Computed values

According to r²SCAN+rVV10 on r²SCAN geometries, one impact of a neutral 5 eV Cl atom on Si(100)-(2×1) surface with all dimers doubly occupied by F (one per dimer atom) (incident along the normal, on a line that passes 1.31 Å from Si 2.5 Å below the top and 0.63 Å from Si 3.9 Å below the top, slab at 0 K, at the moment of the greatest force on the projectile) (remark: not checked against measurements; one trajectory, not a mean) has a P.E. w.r.t. the resting slab and a non-interacting projectile of 2.14 eV.
At the LAK on r²SCAN geometries level, an O atom (bonded to 3 In at 2.09 to 2.16 Å) in amorphous In-Ga-Zn-O (In:Ga:Zn = 2:3:1) (non-defective cell, melt-quench realization 1) (remark: such values missed their lab check; a learned potential made the glass) shows a ¹⁷O quadrupolar coupling constant C_Q of 3.53 MHz.
At the RPBE//rev-vdW-DF2 level, the (10-13) surface plane of vanadium silicide VSi2 (P6222) (outer planes as cut: V/Si2/Si/V2 at depths of 0.0/0.3/0.6/0.9 Å) (remark: not checked against measurements) shows a surface energy γ (at mid-range chemical potentials) of 2.27 J m-2.
At the transition-state theory on rev-vdW-DF2//r²SCAN+rVV10 level, the reaction O-H* + HfCp2Cl2 → O-Hf(C5H5)2Cl* + HCl (HfCp2Cl2 = dichlorobis(cyclopentadienyl)hafnium) at a full inhibitor layer of butanethiol (bound by BuSH + OH* → C4H9S* + H2O; 3.3 per nm²), less one molecule per cell, on amorphous HfO2 with 6.7 OH per nm² (1.19 nm² cell, gas at 10 Pa) (remark: not checked against measurements; from a constrained structure, not a true saddle; one patch of a glass that a learned potential made; with estimated vibrations) shows a log10 of the rate constant from the adsorbed state in s⁻¹ at 250 °C of 12.4 and a log10 of the probability of reaction per gas-surface collision at 250 °C of -1.5.
At the RPBE level, the lithium niobium oxide LiNbO3 (R3c) (LiNbO3 prototype, fully relaxed shear in the (11-20)[1-100] slip system) (remark: past the peak, where the crystal may have given way) shows a shear stress (true) at 14.9% applied shear strain of 4.02 GPa.
At the DD-PBE0 on r²SCAN geometries level, an extra Na atom in amorphous TeO2 (charge +1, mean over cells) (remark: not checked against measurements; a learned potential made the glass) shows a barrier to diffuse 10 Å from its lowest-energy site of 1.22 eV.
At the rev-vdW-DF2 + harmonic transition-state theory level, outward diffusion of N at the Mo(110) surface (the most weakly bound atom of an adsorbed layer of 10.7 N atoms/nm² (6 per cell), with the others left on the surface, from its most stable site up to 2.15 Å deep to that on the surface) (remark: not checked against measurements; the saddle leads to a state with another adatom moved) shows a log₁₀ k (T = 200 °C, k in s⁻¹) of -3.5, a log₁₀ k (T = 300 °C, k in s⁻¹) of -0.5 and a log₁₀ k (T = 400 °C, k in s⁻¹) of 1.5.
According to rev-vdW-DF2, the reaction cyclo[CH(SiH)CHCHCHCH]* → cyclo[CH(Si)CHCHCHCH]* + H* on Si-terminated hexagonal MoSi2(10-11) has a TS Si···H distance (bond cleavage) of 1.88 angstrom, an imaginary frequency of the transition state (magnitude, rigid slab) of 162 cm-1, a transition-state net Bader charge of the adsorbate of -1.44 e and a ZPE(TS) − ZPE(reactant state) of -0.06 eV.
According to ωB97X-D3(BJ), gaseous PBr⁻ (doublet, anion of: phosphorus monobromide) has a P Hirshfeld charge of -0.64 e, a Br Hirshfeld charge of -0.36 e, a spin population (Hirshfeld) of the phosphorus atom of 0.91 and a spin population (Hirshfeld) of the bromine atom of 0.09.
At the transition-state theory on optB88-vdW//r²SCAN+rVV10 level, the reaction Hf(NMe2)4 → C8H23HfN4* + H* (by C-H scission; Hf(NMe2)4 = tetrakis(dimethylamido)hafnium) at a full inhibitor layer of trichloro(propyl)silane (bound by Si(nPr)Cl3 → SiC3H7Cl* + 2 Cl*; 1.3 per nm²), less one molecule per cell, on clean Ru(0001) surface (10 Pa gas pressure, 1.57 nm² cell) (remark: not checked against measurements; the inhibitors move aside, over an unknown barrier; with estimated vibrations) shows a log10 of net reaction events per site per second at 150 °C, disregarding competing reactions of 4.1, a log10 of net reaction events per site per second at 250 °C, disregarding competing reactions of 4.1 and a log10 of net reaction events per site per second at 350 °C, disregarding competing reactions of 4.0.
At the r2SCAN meta-GGA level, Ti:Hf0.5Zr0.5O2 in the antipolar Pbca phase, 6.25 cation% Ti (polar-phase (111) in-plane lattice, ε_∥ = +1%, this phase in its lowest-energy epitaxial orientation, single quasirandom Hf15Zr15Ti2O64 supercell) (remark: not checked against measurements) shows a ΔE vs. polar Pca21 film of 2.0 meV per formula unit.
At the a collision-limit estimate on ωB97M(2)//PBE0-D3(BJ) with Lindemann falloff level, the gas-phase reaction Ru(cymene)(chd) → Ru(cymene) + chd (chd: 1,3-cyclohexadiene, cymene: p-cymene) (remark: not checked against measurements; far from the other functionals; the products need a change of spin) shows an upper-limit log10 k (k in s⁻¹) at 300 °C with 100 Pa of N2 as bath gas of -15.9.